{"formula": "As_Al near the Al2O3/cation-terminated In0.5Ga0.5As(001) interface", "case": "2.1 Å into the amorphous Al2O3 from interface 1, the upper cation-terminated (001) face of In0.5Ga0.5As against Al2O3, at a site bonded to 6 O", "xc": "hybrid DFT (HSE06)", "remark": "one site in one model; one charge is only metastable; includes a wider rearrangement of the stack; not converged with the cell's size; this method missed its lab check; includes rebonding", "defect transition level above the valence band of In0.5Ga0.5As for charge +1 → 0, without lattice relaxation after the transition [eV]": 1.05, "relaxation energy after the vertical transition from charge +1 to 0 [eV]": 2.00, "ΔQ (+1/0) [amu^½ Å]": 16.7}